[PBEsol] Cr1 I6 Li1 Rb2(10-10) surface in P-3m1, no. 164, 6.8 Å film: maximum site-projected spin moment = 3.034 Bohr magnetons
[HSE12s+SOC] Mg1 Sb1 Zr1(001) surface in I4/mmm, no. 139, 14.7 Å film: computed band gap = 0.00 eV
[r²SCAN-L] Sc8P3Te3S in R-3m: density of states within about 0.4 eV of the Fermi energy = 0.539 states/eV per atom
[r2SCAN] B2 Ga1 Mg2 Rh5 in P4/mbm, no. 127, substitutional Cd impurity at the Ga site, 1 in 4: ΔE_sub = 1.84 eV
[HSE06] Ga1 Sn3 Sr2 Zn4 in P-4m2, no. 115, neutral B interstitial, 30-atom cell: density of states within about 0.4 eV of the Fermi energy = 0.215 states/eV per atom
[r²SCAN+SOC] Ga2 Pd1 Pt1 Zr2(11-20) surface in P-6m2, no. 187, 4.5 Å film: density of states within about 0.2 eV of the Fermi energy = 0.950 states/eV per atom
[HISS+SOC] ordered Cd0.5Hg0.5S0.5Se0.5 in Cm, no. 8, neutral Se vacancy (next to 3 Cd and 1 Hg), 32-atom cell: computed largest spacing between adjacent energy levels near the Fermi level = 1.682 eV, computed HOMO-LUMO gap = 1.682 eV
[OFR2] Cu8 Ga1 Ge1 Si1 in Imm2, no. 44: computed band gap = 0.00 eV
[r²SCAN+rVV10] Fe1 Ni2 Pt2(11-20) surface in R3m, no. 160, 5.3 Å film: net spin moment = 1.12 Bohr magnetons per atom
[PBEsol] Co3 Ge2 Zn2(0001) surface in R-3m, no. 166, 19.3 Å film: work function φ = 4.30 eV
[rev-vdW-DF2] As1 C2 Hf4 Te1(11-20) surface in P-6m2, no. 187, 6.9 Å film (remark: doubtful: it includes the strain energy of another functional's geometry): surface energy per unit area = 2.12 J m⁻²
[HSEsol] ordered In0.5Al0.5S(100) surface in C2, no. 5, 15.0 Å film: computed band gap = 1.68 eV